r²SCAN on HSE06 geometries run on wurtzite ZnO (P63mc), Mg–Cu defect pair (MgZn–CuZn), charge +1, spin 1, about C1 symmetry, nucleus: Cu with 4 O at 1.89 to 1.90 Å, part of the defect and with the most spin (remark: transition-metal guests' couplings missed their lab check; much of the isotropic part may be the PAW potential's error; the orbital term is left out, and may be large) finished: A_iso(⁶³Cu) = -192 MHz